When electron-attachment-induced SH loss from gas-phase P(SH)3 giving P(SH)2⁻ is calculated with B2GP-PLYP-D3(BJ)//ωB97X-D3(BJ) (remark: not checked against measurements), the minimum energy thermochemically required for the reaction at 0 K is 0.91 eV.
When inward transport of atomic nitrogen at the silicon-terminated (111) facet of TiSi2 in the C54 structure (axes a < b < c, the most weakly bound atom of an adsorbed layer of 4.4 N atoms/nm² (3 per cell), with the others left on the surface, from its most stable site on the surface to that up to 2.15 Å deep) is calculated with r2SCAN+rVV10 + harmonic transition-state theory on rescaled rev-vdW-DF2 geometries and vibrations (remark: not checked against measurements; the clean surface is partly reconstructed), the log₁₀(k/s⁻¹) at 200 °C is -4.1, the log₁₀(k/s⁻¹) at 300 °C is -1.2 and the log₁₀(k/s⁻¹) at 400 °C is 1.0.
When an O atom (bonded to 1 Ga and 2 Zn; 3.58 Å from the defect) at interstitial H (charge -1; as a hydroxyl; nearest metals Zn at 2.4 Å, Ga at 2.5 Å, Ga at 2.7 Å, Zn at 2.9 Å and Zn at 2.9 Å) in non-crystalline InGaZnO4 is calculated with LAK on r2SCAN geometries (remark: such values missed their lab check; a learned potential made the glass; it may ionize in a larger cell; metals trap two of the electrons, and in HSE06 such forms are almost never as stable as charge +1), the electric quadrupole coupling constant C_Q of the O-17 nucleus is 4.37 MHz.
When the O2Si (10-11) surface [P3121] (α-quartz structure, 16.7 Å slab, relaxed in the 1×1 cell, a corrugated cut whose sides interlock by 0.76 Å, with O outermost on both sides, for the Si atom 0.94 Å below the outermost atom) is calculated with DFT (r2SCAN) (remark: the slab may have begun to change phase, so it may depend on the thickness; the indices depend on the axes' setting, which may be turned 180° about c from the usual one), the outward displacement from the ideal bulk position is -0.40 Å, the lateral displacement relative to the bulk-terminated position is 0.27 Å, the Bader charge is 3.23 e and the shortest Si-O interatomic distance is 1.614 Å.
When an In atom (bonded to 6 O; 3.34 Å from the defect) at interstitial H (charge +1; as a hydroxyl; nearest metals In at 2.5 Å, In at 2.7 Å, Ga at 3.0 Å, In at 3.2 Å and In at 3.3 Å) in amorphous In-Ga-Zn oxide (In:Ga:Zn = 1:4:1) is calculated with DFT (r2SCAN) (remark: not checked against measurements; a learned potential made the glass; without the cell's charged background, about 0.2 eV higher per unit of positive charge; with the core hole its sign may differ), the initial-state In 1s binding energy relative to the average for indium in the defect-free film is -0.27 eV and the initial-state ΔBE(In 1s) vs. the same atom without the defect is 0.05 eV.
We ran DFT (r2SCAN) on an O atom (neighbours Ga at 1.89 Å (which has 4 O), In at 2.12 Å (5 O), In at 2.35 Å (7 O), In at 2.48 Å (6 O); 2.51 Å from the defect) at interstitial H (charge -1; as H on metal; nearest metals In at 1.8 Å, In at 1.9 Å, Ga at 2.8 Å, Ga at 3.2 Å and In at 3.5 Å) in amorphous oxide of In and Ga in the atomic ratio 3:1 (remark: such values missed their lab check; a learned potential made the glass; usually not the lowest form at this charge) and found that its electric quadrupole coupling constant C_Q of the O-17 nucleus is 2.94 MHz and its η_Q is 0.54.
We ran r2SCAN-D4//rev-vdW-DF2 on Mn(CO)5Br in the solid state (crystal of discrete molecules packed in Pnma, primitive cell of 4 f.u.) (remark: the same calculation in rev-vdW-DF2 missed its lab check on differences between like compounds) and found that its magnitude of the static lattice energy (vibrations neglected) is 82.7 kJ mol⁻¹, its ΔH_sub(298 K) is 77.9 kJ mol⁻¹ and its van der Waals (D4) contribution to the static-lattice sublimation energy is 43.6 kJ mol⁻¹.
We ran r2SCAN + T-matrix and Boltzmann transport on a Ge substitutional in diamond cubic Si (1e20 neutral defects per cm³ at 300 K, in the relaxation time approximation) (remark: this method missed its lab check) and found that its phonon frequency at 50% thermal conductivity accumulation is 1.8 THz and its phonon MFP Λ at κ_cum/κ_L = 50% is 1100 nm.
When the gas-phase ion-pair formation e⁻ + Si(OH)(OMe)2 → Si(OMe)2⁺ + OH⁻ + e⁻ is calculated with PBE0-D3(BJ)//ωB97X-D3(BJ) (remark: not checked against measurements), the minimum energy thermochemically required for the reaction at 0 K is 10.24 eV.
When tricarbonyl(cycloheptatriene)molybdenum adsorbed on a full inhibitor layer of butylphosphonic acid (bound by BuPO3H2 → PC4H10O3* + ½ H2; 5.6 per nm²), less one molecule per cell, on bare TiN(100) surface (A = 1.78 nm², P = 10 Pa) is calculated with transition-state theory on optB88-vdW//r2SCAN+rVV10 (remark: not checked against measurements; its electronic state is in doubt; with estimated vibrations), the log10(θ) at adsorption-desorption equilibrium for the intact molecule, 250 °C, reactions ignored is -7.8.
We ran HSE06-D3(BJ)//r2SCAN+rVV10 on the etch step *Hf + *OH + HF(g) + H2O(g) → *Hf-F + H2O(g) + H2O(g) (HF turning OH into H2O, with H2O as the proton's relay) on monoclinic HfO2(001), hydroxylated, with 7.6 bridging OH groups per square nanometre (surface unit cell of 1.06 nm²) (remark: not checked against measurements; a lower path may exist; the barrier may be largely the molecule's release from another site) and found that its barrier height measured from the adsorbed state is 0.15 eV, its transition state energy with respect to the separated reactants is -1.33 eV and its E_TS − E_products(ads) is 0.25 eV.
We ran optB88-vdW//rev-vdW-DF2 on the reaction CNH2* → CNH* + H* on Sc/Si-terminated ScSi(010) (axes c < a < b) (remark: the same calculation in rev-vdW-DF2 missed its lab check; the program warned about an electronic state) and found that its transition-state energy relative to the adsorbed reactant is 0.90 eV.
We ran one-shot HSE06 on r2SCAN+rVV10 orbitals and geometries on a free-standing (-111) slab of monoclinic (P21/c) HfO2 with 6 cation layers (clean surfaces, 2 Nd substituting for Hf and 1 O vacancy per 44 Å² cell, dopants in the subsurface (second) cation layer) (remark: not checked against measurements) and found that its solution energy (taking up hexagonal Nd2O3 and giving off monoclinic HfO2) is 0.515 eV per Nd.
When Nb substituting for Ti at the 180° domain wall on (100) in tetragonal PbTiO3 (SrTiO3-clamped a and b axes, net charge +1 on the defect, crystal coordinates (0.5, 0.5, 0.5) in the non-polar parent cell, defect density on the wall 1 per 145 Å²) is calculated with HSE06 on r2SCAN+rVV10 geometries (remark: not checked against measurements; uncorrected for its images' field, which can attract the wall), the binding energy between defect and domain wall, E_b > 0 for attraction is 0.037 eV and the absolute energy difference between the two domains is 0.000 eV.
We ran DD-r2SCAN on substitutional Bi on the Si site in β-N4Si3 (net magnetization 0 μB (q = -1), 1 μB (q = -2)) (remark: it has rearranged away from the named sites; such barriers missed their lab check, and real ones can be far lower) and found that its classical electron-capture energy barrier from the crossing of the configuration-coordinate curves, initial charge -1 is 0.06 eV and its Marcus-theory energy barrier to electron capture, initial charge -1 is 0.05 eV.
When the initial uptake of MoOF4 after the inhibitor bis(dimethylamino)dimethylsilane (100 Pa; a full layer wherever it stays) on bare TiN(100) against amorphous SiO2 terminated by 4.1 OH per nm² (precursor gas at 10 Pa) is calculated with transition-state theory on r2SCAN+rVV10 (no better than guessing on published processes) (remark: this method missed its lab check on sticking probabilities; first steps on ideal surfaces, not a film's selectivity; one patch of a glass that a learned potential made; the slab has a lower form; this approach missed its lab check on selectivity), the base-10 logarithm of the TiN(100)-to-SiO2 uptake rate ratio at 250 °C is 5.8.
When the reaction F(g) → F(surface) on Mo(110), with half a layer of O in threefold hollows (2×1), after adsorbing 3.6 F per nm² (1.12 nm² cell) is calculated with RPBE//r2SCAN+rVV10 (remark: r2SCAN+rVV10 missed its lab check), the mean energy of reaction for building up this coverage from zero is -4.33 eV.
When an ordered monolayer of the silanetriol C2H8O3Si (O-H* + R-Si(OH)3 → O-Si(OH)2R* + H2O, R = ethyl) on hydroxylated α-Al2O3(0001) (15.3 bridging OH/nm²) is calculated with rev-vdW-DF2 (remark: not checked against measurements; the silanes aren't cross-linked; a small difference, which magnifies errors), the differential reaction energy per molecule from 3.41 to 5.11 molecules/nm² (negative = favorable) is 1.1 eV.
When Ga2Y [P6/mmm] (r2SCAN-relaxed structure) is calculated with DFT (r2SCAN) (remark: the lattice has imaginary phonons at 295 K in one or more functionals), the G/A (ballistic) across (0001) is 0.402 ×10¹⁵ S/m², the G/A (ballistic) across (10-10) is 0.496 ×10¹⁵ S/m², the G/A (ballistic) across (11-20) is 0.495 ×10¹⁵ S/m² and the G/A (ballistic) across (10-11) is 0.478 ×10¹⁵ S/m².
We ran ωB97M-V//ωB97X-D3(BJ) on the gas-phase dissociation nacnac⁺ (rearranged) → CH3NC(CH3)CHC(CH3)NCH2 + H⁺ (parent molecule: the neutral radical of the N,N'-dimethyl-2,4-pentanediiminato ligand) (remark: not checked against measurements) and found that its fragmentation energy at 0 K is 11.12 eV.
We ran DFT (PBEsol) on Cl substituting for Co at the coincidence interface of B20 CoSi(001) with Ta-terminated WC-type TaN(0001) (interfacial solute density of one atom per 1.54 nm², 8:21 surface cells in coincidence at 0°, TaN side strained by -0.5% and -1.5%) (remark: not checked against measurements; an idealized interface, with no sites tried inside the TaN; the interface was relaxed in a higher electronic state) and found that its lowest segregation energy, referenced to a substitutional site in bulk CoSi (negative values favour segregation) is -3.14 eV.
When CN* → C* + N* on Ni/Si-terminated NiSi(111) is calculated with harmonic transition-state theory on rev-vdW-DF2 (remark: this method missed its lab check on barriers), the log10(k_f/s⁻¹) at 200 °C is -2.1, the log10(k_f/s⁻¹) at 300 °C is 0.2 and the log10(k_f/s⁻¹) at 400 °C is 1.8.
When interstitial H near the interface of amorphous Al2O3 on amorphous InGaZn4O7 (1.5 Å into the amorphous Al2O3 from interface 2, bonded to 1 O at charge +1, bonded to 2 In at charge -1, Fermi level at the VBM of amorphous InGaZn4O7, against H2 molecules) is calculated with hybrid DFT (HSE06) (remark: one site in one model; its depth differs with its charge; not checked against measurements), the formation energy, charge state -1 is 3.95 eV.
When the gas-phase dissociation ScCl2(NHMe) → ScCl(NHMe) + Cl is calculated with PBE0-D3(BJ)//ωB97X-D3(BJ) (remark: not checked against measurements), the energy required to break the bond at T = 0 K is 5.33 eV.
We ran r2SCAN+rVV10 on an isolated W adatom on one Pt layer pseudomorphic with Ru(0001) (remark: the added element's arrangement is assumed) and found that its nearest Pt neighbor distance at the minimum-energy binding site is 2.36 Å, its height above the topmost atom of the clean surface at the most stable adsorption site is 1.70 Å, its Bader charge in the most favourable adsorption site is 0.97 e, its abs(m_s) of the adatom from Hirshfeld partitioning, lowest-energy adsorption site is 0.79 μB and its hcp-hollow energy minus fcc-hollow energy is -0.180 eV.
We ran rev-vdW-DF2//r2SCAN+rVV10 on the reaction SiH2Cl2(g) → SiHCl2* + H* (dissociative adsorption; SiHCl2 goes to the Ge atom and H to the Si atom) at two bonded surface atoms (bare Si and bare Ge) on Si(110) surface with all other surface sites capped by H (surface cell area 1.25 nm²) (remark: r2SCAN+rVV10 missed its lab check on barriers) and found that its ΔE‡ (from the adsorbed state) is 0.45 eV, its E_TS relative to separated reactants is 0.07 eV, its barrier for the reverse reaction is 1.96 eV and its overall barrier height, largest energy difference between any state and a later, higher one is 0.45 eV.
When wurtzite Al0.75Sc0.25N with zirconium substituted on 12.5% of cation sites and a compensating cation-vacancy concentration of 4.17% of cation sites (zero stress, one Al28Sc12Zr6N48 special quasirandom structure (SQS), single-domain) is calculated with DFT (PBEsol) (remark: not checked against measurements), the elastic stiffness coefficient c11 (Voigt notation) is 267 GPa, the elastic stiffness coefficient c12 (Voigt notation) is 156 GPa, the elastic stiffness coefficient c13 (Voigt notation) is 124 GPa, the elastic stiffness coefficient c33 (Voigt notation) is 172 GPa and the elastic stiffness coefficient c44 (Voigt notation) is 104 GPa.
When a Ga atom (bonded to 5 O; 3.29 Å from the defect) at an O vacancy holding two H (charge 0; as two H on metals; the missing O was bonded to 1 In, 1 Ga and 2 Zn; nearest metals Zn at 1.7 Å, Ga at 1.9 Å, Zn at 2.3 Å, In at 2.4 Å and Zn at 3.5 Å) in In-Ga-Zn oxide (amorphous, 1:3:2 metal atomic ratio) is calculated with DFT (r2SCAN) (remark: such values missed their lab check; a learned potential made the glass), the ⁷¹Ga C_Q is 8.9 MHz and the η_Q is 0.57.
We ran PBEsol on r2SCAN geometries on a neutral missing C atom in CNb [Fm-3m] (remark: not checked against measurements; the ideal crystal is unstable in this method) and found that its defect formation energy with the carbon chemical potential set to diamond is -0.06 eV.
When HfCl4 adsorbed on a full inhibitor layer of butanoic acid (bound by nPrCOOH → C4H7O* + O* + ½ H2; 4.0 per nm²), less one molecule per cell, on bare W(110) slab (1.48 nm² surface unit cell) is calculated with transition-state theory on optB88-vdW//r2SCAN+rVV10 (remark: not checked against measurements; with estimated vibrations), the Arrhenius E_des for intact molecular desorption at 250 °C is 1.91 eV, the log10 of the first-order rate constant for molecular desorption in s⁻¹ at 150 °C is -4.4, the log10 of the first-order rate constant for molecular desorption in s⁻¹ at 250 °C is -0.1 and the log10 of the first-order rate constant for molecular desorption in s⁻¹ at 350 °C is 2.9.
We ran RPBE//r2SCAN+rVV10 on the etch step *NH + HCl(g) → Cl (on 1 Ga) + *NH-H (HCl splitting its H-Cl bond) on GaN(10-10), with one OH on each top Ga and one H on each top N (0.99 nm² cell) (remark: not checked against measurements) and found that its reaction energy from separated reactants to product is 1.69 eV.
When a random distribution of interstitial hydrogen in Al2Cu [I4/mcm] (c = 6.2/100 per lattice site) is calculated with DFT (PBEsol), the electronic density of states at the Fermi energy, N(E_F) is 0.30 states/(eV atom).